Computed values

Q: What does LDA give for tetragonal TiVIn (space group I4mm) (remark: doubtful: it includes the strain energy of another functional's geometry)?
A: The excess enthalpy over a mechanical mixture of I4/mmm V$_{2}$In and I4/mmm Ti$_{2}$In is 80.36 meV/atom.